Simulation summary

When the (001) surface of Ba2IrO3 (Immm) (13.3 Å film) is calculated with r2SCAN, the computed band gap is 0.0 eV.